We ran HSE on a Ti substitutional on La in rhombohedral FeLa2NaO6 (R-3, No. 148) (substituted fraction x = 1/6) and found that its theoretical gap between filled and empty levels is 2.019 eV, its net spin moment of the cell is 8 μB and its largest spin moment on one atom is 2.755 μB.

When the (11-20) face of rhombohedral barium bismuthate (R-3, No. 148) (12.4 Å slab) is calculated with GGA-PBEsol, the electron affinity is 4.46 eV.

We ran GGA-PBEsol on a (11-20)-cut slab of LuFrSe2 (thickness: approx. 8 Å, indexing: ordered cell, substitution: Rb for outermost Fr) and found that its mean distance to the nearest neighbour is 2.902 Å, its height between the outermost atoms is 6.671 Å and its distance from a replaced site to the nearest atom of the rest of the film is 3.700 Å.

We ran HSE on the (001) face of monoclinic LaAsP (P2_1/c, No. 14) (10.1 Å slab) and found that its ionization potential is 3.57 eV.

We ran GGA-PBEsol on Ga5Al2PAs6 (I-4m2) and found that its lattice constant a is 3.987 Å and its lattice constant c is 39.35 Å.

When a neutral Co-on-Mg antisite in MgCo6GaC2 (Fm-3m) (40-atom cell) is calculated with GGA-PBEsol, the density of states within about 0.4 eV of the Fermi level is 0.878 states/eV per atom, the spin polarisation near the Fermi level is -23.31 % and the largest spin moment on one atom is 2.229 μB.

When tetragonal NiCrBaAs2 (I-4m2, No. 119) is calculated with GGA-PBEsol, the density of states within about 0.4 eV of the Fermi level is 0.586 states/eV per atom, the spin polarisation near the Fermi level is 29.87 % and the largest spin moment on one atom is 2.064 μB.

We ran HSE06+D3(BJ) on a nanosheet of monoclinic InPtF6 (C2/m, No. 12) (1-layer slab) and found that its theoretical band gap is 0.00 eV.

When a S substitutional on N in rhombohedral Nb5C4N (R-3m, No. 166) (substituted fraction x = 1/4) is calculated with r²SCAN (remark: doubtful), the substitution energy is 1.32 eV.

When Sr substituting for La in MgLa2ZrO6 (P21/c) (1 in 8) is calculated with r2SCANh (remark: doubtful: the run may have ended in a false, metastable or unconverged electronic or spin state), the theoretical widest gap near the Fermi level is 5.570 eV, the theoretical gap between filled and empty levels is 0.000 eV and the largest spin moment on one atom is 0.091 μB.

We ran HSE on the (11-20) face of rhombohedral Ga4CuIr2Sr (R-3m, No. 166) (10.6 Å slab) and found that its work function is 4.07 eV.

When neutral interstitial H in orthorhombic GaLaSe2 (Pmn2_1, No. 31) (pure-element reservoirs, 32-atom supercell) is calculated with rev-vdW-DF2 (remark: doubtful: it includes the strain energy of another functional's geometry), the defect formation energy is 1.14 eV.